DFT results

| compound | space group | system | functional | result | measured |
|---|---|---|---|---|---|
| V4C3As | P63/mmc | - | r2SCAN meta-GGA | real part ε1 of the complex permittivity for 633 nm light -5.8; dielectric loss factor ε″ at 633 nm wavelength 21 | - |
| Tb2Mg | I4/mmm | - | r2SCAN meta-GGA | interband ε2 at 0.5 eV 53; interband ε2 at 0.75 eV 45; interband ε2 at 1 eV 36; interband ε2 at 1.25 eV 27; interband ε2 at 1.5 eV 20; interband ε2 at 2 eV 20 | - |
| MnNiIr2 | P4/mmm | - | r2SCAN meta-GGA | DOS(EF) 0.75 per eV per atom | - |
| NbN | P-62m | - | r2SCAN meta-GGA | Nb–N nearest-neighbor distance 2.04 Å | - |
| TiMnRh4Zn2 | P4/mmm | - | r2SCAN meta-GGA | Ti-3d N(EF) per eV per Ti atom 0.31; Mn-3d N(EF) per eV per Mn atom 0.40; Rh-4d N(EF) per eV per Rh atom 0.59; Zn-3d N(EF) per eV per Zn atom 0.010 | - |
| Sr2Mg5Ga3 | Cmc21 | - | r2SCAN meta-GGA | Mg–Ga nearest-neighbor distance 2.77 Å; Sr–Ga nearest-neighbor distance 3.23 Å | - |
| Ni2B | Fm-3m | - | r2SCAN meta-GGA | formation energy per atom -0.25 eV per atom | Ni2B (tetragonal, I4/mcm): formation enthalpy = -63.8 kJ/mol (298 K) |
| Ta2MoCo | P4/mmm | - | r2SCAN meta-GGA | shear modulus μ 80.3 GPa; modulus of elasticity in tension 215 GPa; ν 0.34; theoretical density 13.7 g/cm³; bulk modulus B 222 GPa; A^U 0.44 | - |
| C17H15N7O | P-1 | - | r2SCAN+rVV10 | electric field gradient (EFG) Vzz at oxygen nuclei -15.2 ×10²¹ V/m²; (Vxx − Vyy)/Vzz at the O site 0.26; absolute value of eQV_zz/h at the oxygen nucleus 9.41 MHz; highest zero-field quadrupole resonance frequency of the O nuclei 2.78 MHz | - |
| C18H10BF2N3 | P-1 | - | r2SCAN+rVV10 shifted to the HSE06 gap | refractive index in the long-wavelength limit 2.08; high-frequency dielectric constant 4.33; optical constant n at 589 nm 3.07; Δn (long-wavelength limit) 0.902; birefringence at 589 nm 2.947; energy at which direct absorption first reaches 1 per micrometre 2.02 eV | - |
| VMnPd6 | P4/mmm | - | r2SCAN meta-GGA | intraband plasma frequency 3.50 eV; root-mean-square Fermi velocity 3.23 ×10⁵ m/s; interconnect figure of merit ρλ 14.5 ×10⁻¹⁶ Ω m²; minimum plasma frequency 2.19 eV; Drude plasma energy (maximum over directions) 3.99 eV; resistivity–mean free path product along the best axis 11.8 ×10⁻¹⁶ Ω m² | - |
| CoRu2Ir9 | P4/mmm | - | r2SCAN meta-GGA | unsigned on-site spin magnetic moment (Co, w/ SOC) 1.98 μ_B | - |
| Ag3MnCl6 | P21/c | - | HSE06 hybrid DFT | highest Mn on-site moment magnitude within atom-centered spheres 4.37 μ_B; highest Ag on-site moment magnitude within atom-centered spheres 0.32 μ_B | - |
| C13H16N2O2S | P-1 | - | r2SCAN+rVV10 shifted to the HSE06 gap | 589 nm refractive index along an indicatrix axis inclined at 29° to a 1.57; refractive index n at 25° from [010] (λ = 589 nm) 1.93; refractive index (589 nm, 39° from c) 2.15 | - |
| La12SnGe5 | Immm | 119Sn Mössbauer spectrum | r2SCAN meta-GGA | Sn isomer shift relative to CaSnO3 or SnO2 1.80 mm/s; Sn quadrupole splitting -0.82 mm/s; electric field gradient (EFG) Vzz at tin nuclei 9.61 ×10²¹ V/m²; (Vxx − Vyy)/Vzz at the Sn site 0.38 | - |
| FrCuScF6 | Imma | - | r2SCAN meta-GGA | electron effective mass me* along the a direction 8.9 m_0; effective electron mass in the c direction 30 m_0 | - |
| Fr2Ag2TiS4 | P42/mcm | - | r2SCAN+rVV10 | Ti–S nearest-neighbor distance 2.29 Å; Ag–S nearest-neighbor distance 2.55 Å; Fr–S nearest-neighbor distance 3.62 Å | - |
| LaRu2Zn3 | P6/mmm | - | r2SCAN meta-GGA | La 5d orbital occupancy per atom 2.4; La 5d-band center vs. EF (occupied states) -2.64 eV; La 4f orbital occupancy per atom 0.2; La 4f-band center vs. EF (occupied states) -1.69 eV; Ru 4d orbital occupancy per atom 7.7; Ru 4d-band center vs. EF (occupied states) -1.91 eV | - |
| Ba2Mg3GaGe4 | P-4m2 | - | r2SCAN meta-GGA | formation energy per atom -0.48 eV per atom | - |
| CaZrSb2 | R3m | - | r2SCAN+rVV10 | computed electronic band gap Eg with SOC included 0.00 eV | - |
| K2Cr2PuS6 | C2/m | - | r2SCAN meta-GGA | electric field gradient (EFG) Vzz at potassium nuclei -2.75 ×10²¹ V/m²; (Vxx − Vyy)/Vzz at the K site 0.08; absolute value of eQV_zz/h at the potassium nucleus 4.01 MHz; highest zero-field quadrupole resonance frequency of the K nuclei 2.01 MHz; electric field gradient (EFG) Vzz at chromium nuclei -0.41 ×10²¹ V/m²; (Vxx − Vyy)/Vzz at the Cr site 0.20 | - |
| BaPtTe | P-6m2 | - | r2SCAN+rVV10 | interband ε2 at 0.5 eV 14; interband ε2 at 0.75 eV 6.1; interband ε2 at 1 eV 5.9; interband ε2 at 1.25 eV 5.7; interband ε2 at 1.5 eV 5.5; interband ε2 at 2 eV 8.0 | - |
| SrPt4Zn8 | I4/mmm | - | r2SCAN meta-GGA | unscreened intraband plasma energy 5.49 eV; lowest bare plasma energy over all polarisations 4.33 eV; energy of the lowest plasmon mode 12.85 eV; −ε1/ε2 at 633 nm 1.3; fraction of incident sunlight absorbed by an opaque specimen 30 %; daylight transmission at 10 nm thickness 44 % | - |
| CaBiTaO5 | Pbca | - | r2SCAN meta-GGA | electric field gradient (EFG) Vzz at calcium nuclei -2.12 ×10²¹ V/m²; (Vxx − Vyy)/Vzz at the Ca site 0.37; absolute value of eQV_zz/h at the calcium nucleus 2.09 MHz; highest zero-field quadrupole resonance frequency of the Ca nuclei 0.441 MHz; electric field gradient (EFG) Vzz at bismuth nuclei -55.7 ×10²¹ V/m²; (Vxx − Vyy)/Vzz at the Bi site 0.47 | - |
| CaNi2Si2 | P4/nmm | - | r2SCAN meta-GGA | Ni 3d orbital occupancy per atom 8.9; Ni 3d-band center vs. EF (occupied states) -2.34 eV; Si 3p orbital occupancy per atom 3.2; Si 3p-band center vs. EF (occupied states) -3.43 eV | - |
| GdYW2Si2C | Cm | - | r2SCAN meta-GGA | W 5d-band center vs. EF (occupied states) -2.89 eV; Si 3p orbital occupancy per atom 3.0; Si 3p-band center vs. EF (occupied states) -3.41 eV; C 2p orbital occupancy per atom 3.2; C 2p-band center vs. EF (occupied states) -3.62 eV | - |
| Tl3BiSc2Se6 | C2/m | - | r2SCAN+rVV10 | energy separation ΔE to the next valence band 1.07 eV | - |
| Na2Pb3ZrTe6 | C2/m | - | r2SCAN+rVV10 | cell volume per atom 31.9 Å3/atom | - |
| Sr2Ag5Zn5 | Pmmm | - | r2SCAN meta-GGA | elastic constant C44 28.1 GPa; elastic constant C55 27.8 GPa; elastic constant C66 27.4 GPa | - |
| PtVS2 | R-3m | - | r2SCAN meta-GGA | mean atoms-in-molecules (AIM) charge on Pt 0.11 e; mean atoms-in-molecules (AIM) charge on V 1.44 e; mean atoms-in-molecules (AIM) charge on S -0.77 e | - |
| PbGaNbO5 | C2/c | - | r2SCAN shifted to the HSE06 gap | refractive index (589 nm, 17° from c) 2.27; refractive index for 589 nm light polarised parallel to the b-axis 2.30; 589 nm refractive index along an indicatrix axis inclined at 42° to a 2.35 | - |
| Y5Ni19 | R-3m | - | r2SCAN meta-GGA | DOS(EF) 0.71 per eV per atom | - |